First-principles data

crystal  symmetry  system  theory  result  experiment
ScNbSe<sub>4</sub>  P-6m2  under biaxial strain of -2.4% in the (0001) plane  PBE+D3(BJ)  length of lattice vector a 3.373 Å; cell parameter along the c axis 13.09 Å; density 5.845 g/cm3; nearest-neighbor distance averaged over all atoms 2.630 Å; minimum first-shell coordination distance d<sub>min</sub> of Sc 2.675 Å; d<sub>max</sub> from Sc to its first coordination shell 2.675 Å  -
Mg2SiO4  Fd-3m  -  PBEsol  lowest optical-branch frequency at the BZ center (negative for an imaginary mode) 201.9 1/cm; mean clamped-ion dielectric constant 3.059; polarization-averaged long-wavelength refractive index 1.749; n<sub>e</sub> − n<sub>o</sub> 0.000  Mg2SiO4 (forsterite, Pnma): size of the birefringence = 0.035 (at 589 nm, gamma minus alpha); Mg2SiO4 (olivine): refractive index = 1.651 (at 589 nm, mean index)
InGa2AlSb4  Cm  -  PBEsol  density 5.279 g/cm3; nearest-neighbor distance averaged over all atoms 2.671 Å; length of lattice vector a 16.31 Å; lattice parameter b 4.393 Å; cell parameter along the c axis 7.604 Å; conventional unit cell angle β 117.5 deg  -
Ti4VN5  R-3m  -  r2SCAN  length of lattice vector a 2.981 Å; cell parameter along the c axis 36.42 Å; density 5.552 g/cm3; nearest-neighbor distance averaged over all atoms 2.101 Å; minimum first-shell coordination distance d<sub>min</sub> of N 2.086 Å; d<sub>max</sub> from N to its first coordination shell 2.124 Å  -
GeSiO<sub>4</sub>  Cmmm  -  LDA  atomic volume 8.4 Å3/atom  -
Ge<sub>2</sub>SnTiO<sub>6</sub>  P4/mmm  -  PBE  density 5.396 g/cm3; nearest-neighbor distance averaged over all atoms 2.108 Å; length of lattice vector a 3.984 Å; cell parameter along the c axis 7.906 Å; average nearest-neighbor distance at the 12-coordinate Ge site 2.811 Å  -
ZrS<sub>2</sub>  -  2D sheet, strained -1.5% along both in-plane axes  GFN1-xTB (tight binding)  energy relative to the unstrained structure 5.449 meV per atom; average in-plane stress (tensile positive) -1.582 N/m  -
CoAg<sub>3</sub>Cu<sub>2</sub>Sn<sub>6</sub>  P-3m1  -  r2SCAN  atomic volume 20.4 Å3/atom  -